Simulation summary

We ran PBEsol on the (100) surface of Pt8Ag (I4/mmm) (10.1 Å film) and found that its work function is 5.64 eV.
We ran r2SCAN on Cu1 Mg3 Si2 Y3(10-10) surface (P-62m, No. 189) (thickness t = 12.4 Å) and found that its work function is 2.97 eV.
We ran HSE06 on the (0001) surface of D024 ZrPt3 (P63/mmc) (11.5 Å film) and found that its work function is 5.02 eV.
We ran PBEsol on a (100) film of Zr2PdH2 (about 8 Å thick, with O for the outermost H) and found that its work function is 3.75 eV.
When Au1 Ca1 In1 Mg1(1 1 0) surface (C2/m, No. 12) (thickness t = 4.1 Å) is calculated with r2SCAN+SOC, the work function is 3.00 eV.
When Sc3 Te4(0 0 1) surface (C2/m, No. 12) (thickness t = 6.3 Å) is calculated with EV93, the work function is 4.38 eV.
When the (110) surface of RuCoGaGe (F-43m) (8.3 Å film) is calculated with PBEsol, the work function is 4.90 eV.
When a thin film exposing the (010) face of Ni5 Ti1 (thickness ≈ 10 Å, Pd substituted for the outermost Ni) is calculated with PBEsol, the work function is 4.81 eV.
When the (11-20) surface of Sc4IrCoNi2 (R-3m) (8.9 Å film) is calculated with GAM, the work function is 3.59 eV.
We ran PBEsol on Ag2 Au1 In1(1 0 0) surface (I4/mmm, No. 139) (thickness t = 6.1 Å) and found that its work function is 4.47 eV.
When N3 O2 Zr8(1 1 0) surface (C2/m, No. 12) (thickness t = 11.0 Å) is calculated with WC, the work function is 2.37 eV.
When Sc1 Se2 Y1(11-20) surface (R3m, No. 160) (thickness t = 9.6 Å) is calculated with r2SCAN+SOC, the work function is 3.15 eV.
When Se3 Si1 Y4(1 0 0) surface (I4/mmm, No. 139) (thickness t = 11.4 Å) is calculated with r2SCAN+SOC (remark: doubtful), the work function is 2.77 eV.
When the (11-20) surface of Bi2AsS (R-3m) (4.0 Å film) is calculated with r2SCAN+SOC, the work function is 4.17 eV.
When Ni2 Pd1 Si4(11-20) surface (R-3m, No. 166) (thickness t = 9.1 Å) is calculated with r2SCAN, the work function is 4.76 eV.
We ran r2SCAN+rVV10 on Cu4 Ga1 Pd7(10-10) surface (P-3m1, No. 164) (thickness t = 7.3 Å) and found that its work function is 5.01 eV.
We ran PBEsol on Ga1 Hf2 Mn3(10-10) surface (P63/mmc, No. 194) (thickness t = 4.2 Å) and found that its work function is 3.81 eV.
When the (100) surface of Ta4Mo3 (C2/m) (15.2 Å film) is calculated with r2SCAN, the work function is 4.11 eV.
When the (101) surface of AgIn8 (I4/mmm) (8.2 Å film) is calculated with BLYP (remark: doubtful: the cells may differ in a second way, such as a distortion that only some of them made, so their differences needn't come from the stated change), the work function is 3.43 eV.
We ran SOGGA on the (100) surface of Sr2Ag2Ga (C2/c) (10.0 Å film) and found that its work function is 2.46 eV.
When Co2 Fe2 Mn3(11-20) surface (R-3m, No. 166) (thickness t = 6.1 Å) is calculated with PBEsol (remark: doubtful), the work function is 4.29 eV.
We ran rev-vdW-DF2 on an ultrathin sheet of In2 S3 Sb2 Te3 (Pm, No. 6) (N = 2 layers) (remark: doubtful) and found that its work function is 5.32 eV.
We ran optB88-vdW on Au5 Sn4(0 0 1) surface (I4/m, No. 87) (thickness t = 8.1 Å) and found that its work function is 4.69 eV.
When Co3 Ni1 Pd1(11-20) surface (R3m, No. 160) (thickness t = 5.1 Å) is calculated with HSE06 (remark: doubtful: the run may have ended in a false, metastable or unconverged electronic or spin state), the work function is 4.20 eV.
When Ba1 In2 Ir1(11-20) surface (R3m, No. 160) (thickness t = 7.0 Å) is calculated with r2SCAN, the work function is 2.62 eV.
We ran HSE12 on Ge1 Nb2 Ni2 Si1(0 1 0) surface (Pmc21, No. 26) (thickness t = 21.3 Å) and found that its work function is 4.14 eV.
When Se8 Si1 V4(0 0 1) surface (F-43m, No. 216) (thickness t = 10.0 Å) is calculated with PBEsol, the work function is 4.68 eV.
When an ultrathin sheet of Ge1 Se1 Te1 (C2/m, No. 12) (1 monolayer) is calculated with LDA, the work function is 4.94 eV.
We ran EV93 on Au1 Cu1 In4(1 0 1) surface (P4/mmm, No. 123) (thickness t = 14.8 Å) and found that its work function is 3.51 eV.
When Ag1 In4(1 1 0) surface (I4/mmm, No. 139) (thickness t = 7.0 Å) is calculated with HSE06, the work function is 4.06 eV.
When In5 Ti2 Zr1(1 0 0) surface (I4/mmm, No. 139) (thickness t = 4.3 Å) is calculated with r2SCAN, the work function is 4.03 eV.
When a thin film exposing the (100) face of As2 Au1 Pd1 Sr1 (roughly 9 angstroms thick, using the ordered phase's crystallographic axes, outermost gold atoms replaced by cadmium) is calculated with r2SCAN, the work function is 3.81 eV.